First-principles data

LAK on r2SCAN geometries gives an O atom (bonded to 2 In and 1 Zn; 2.93 Å from the defect) at an O vacancy (charge +2; the missing O was bonded to 1 Ga and 3 Zn; nearest metals Zn at 2.1 Å, Zn at 2.6 Å, Zn at 2.7 Å, Ga at 2.9 Å and In at 3.5 Å) in a-InGaZnO4 (remark: such values missed their lab check; a learned potential made the glass) a NQCC C_Q for ¹⁷O of 6.20 MHz.